{"compound": "TiNiGeSi", "space_group": "Pmn2_1", "method": "GGA-PBEsol", "formation enthalpy [eV atom⁻¹]": -0.5}
{"compound": "NaBiSSe", "space_group": "Pmn2_1", "method": "GGA-PBEsol", "remark": "doubtful: it includes the strain energy of another functional's geometry", "formation enthalpy [eV atom⁻¹]": -0.6}
{"compound": "Hf2N2S", "space_group": "P6_3/mmc", "method": "GGA-PBE", "formation enthalpy [eV atom⁻¹]": -1.8}
{"compound": "YAlO3", "space_group": "R-3c", "expt.": "YAlO3 (perovskite, Pnma): formation enthalpy = -1813.4 kJ/mol (298 K)", "method": "GGA-PBE", "remark": "doubtful: it includes the strain energy of another functional's geometry", "formation enthalpy [eV atom⁻¹]": -3.3}